Simulation summary

Calculations on a surface Ir atom (bonded to 9 Ir, and to Cl of the adsorbate; level with the adsorbate-free surface's top heavy atom; one of 4 alike) beside reacted GaCl3 (split into Cl2Ga (on Ir) and Cl (on Ir)) on clean Ir(111) surface (adsorbed at a surface density of 0.98 × 10¹⁴ per cm²) with r²SCAN ΔSCF on r²SCAN+rVV10 geometries (remark: its lab check passed, but had no case like this; other products may be lower) yield an Ir 4f7/2 binding energy (referenced to the Fermi level, calibrated to one measured line) of 60.47 eV, a ΔEB(Ir 4f7/2) relative to the substrate line of -0.34 eV, an initial-state part of BE(Ir 4f7/2) − BE(substrate Ir 4f7/2) of -0.33 eV and a screening component of the substrate-referenced iridium 4f7/2 binding-energy shift of -0.01 eV.